| crystal | case | functional | remark | quadrupole coupling C_Q of ⁶⁷Zn [MHz] | field-gradient asymmetry η |
|---|---|---|---|---|---|
| a-InGaZnO₄ obtained at a quenching rate of 3 K ps⁻¹ | Zn atom (bonded to 5 O; 3.13 Å from the defect) at interstitial H (charge -1; as H on metal; nearest metals Zn at 1.8 Å, Zn at 2.0 Å, Ga at 2.0 Å, Ga at 2.8 Å and Zn at 3.1 Å) | r2SCAN | such values missed their lab check; a learned potential made the glass; usually not the lowest form at this charge | -26.0 | 0.49 |